First-principles data

amorphous indium gallium zinc oxide with an atomic ratio of In:Ga:Zn = 5:1:3, In atom (bonded to 6 O; 3.02 Å from the defect) at interstitial H (charge +1; as a hydroxyl; nearest metals In at 2.5 Å, In at 2.5 Å, In at 3.0 Å, In at 3.0 Å and In at 3.0 Å); HSE06 on r²SCAN geometries (remark: such values missed their lab check, which had only other elements; a learned potential made the glass); ¹¹⁵In quadrupolar coupling constant C_Q -146 MHz
4H-silicon carbide (P63mc), silicon-site scandium paired with a carbon antisite on the silicon site, 4H polytype, charge 0, Cs symmetry, local vibrational mode: the 4th highest of 4, mostly of atoms other than the defect's C, in a phonon gap; r2SCAN meta-GGA; fraction of the mode's kinetic energy on one C atom 1.42 Å from the defect C atom 0.48; fraction of the mode's kinetic energy on one C atom 1.56 Å from the defect C atom 0.09; proportion of the vibrational mode's kinetic energy localised on the carbon of the defect 0.08; fraction of the mode's kinetic energy on one C atom 1.55 Å from the defect C atom 0.07; squared amplitude of the normalized mass-weighted eigenvector on a Sc atom close to the defect 0.03